DFT results

- fcc Co, Ag_Co center, substitution level 1/27: GGA-PBE electronic DOS in a window of about ±0.4 eV centered on the Fermi energy 1.064 states/eV per atom, spin polarisation in the vicinity of the Fermi level -70.21 %, total magnetic moment per cell 43.42 Bohr magnetons, maximum local spin moment 1.780 Bohr magnetons
- trigonal NbWSSe3 (space group P3m1), Ta_W center, substitution level 1/4: revTPSS (remark: doubtful) electronic DOS in a window of about ±0.4 eV centered on the Fermi energy 0.483 states/eV per atom
- trigonal TaMoS3Se (space group P3m1), neutral V_Mo center, 24-atom simulation cell: LDA electronic DOS in a window of about ±0.4 eV centered on the Fermi energy 0.631 states/eV per atom
- tetragonal AlCu (space group P4/mmm), neutral H_i center, 32-atom simulation cell: GGA-PBE electronic DOS in a window of about ±0.4 eV centered on the Fermi energy 0.312 states/eV per atom
- monoclinic Hf3Zr5C2N6 (space group Pm): WC electronic DOS in a window of about ±0.4 eV centered on the Fermi energy 0.281 states/eV per atom
- A15 Mo3Ga (space group Pm-3n): WC electronic DOS in a window of about ±0.4 eV centered on the Fermi energy 0.445 states/eV per atom
- tetragonal LiFeP (space group P4/nmm), neutral V_P center, 24-atom simulation cell: GGA-PBEsol electronic DOS in a window of about ±0.4 eV centered on the Fermi energy 0.519 states/eV per atom, spin polarisation in the vicinity of the Fermi level -29.96 %, total magnetic moment per cell 5.637 Bohr magnetons, maximum local spin moment 1.586 Bohr magnetons
- Pt8GeSi3 (space group C2/m), neutral Ge-on-Pt antisite (next to 2 Ge, 6 Pt and 2 Si), 24-atom cell: r2SCAN+rVV10 electronic DOS in a window of about ±0.4 eV centered on the Fermi energy 0.342 states/eV per atom